Computed values

| Formula | Symmetry | Case | Method | Single-axis r.m.s. atomic displacement √⟨u²⟩ of Cu at T = 298 K (r2SCAN meta-GGA) [angstrom] |
|---|---|---|---|---|
| Pd2CuZn | Fm-3m | element: Cu | r2SCAN, harmonic | 0.084 |
| velikite (Cu2HgSnS4) | - | element: Cu | r2SCAN, harmonic | 0.135 |
| Cs1 Cu1 S1 | Cmcm | element: Cu | r2SCAN, harmonic | 0.155 |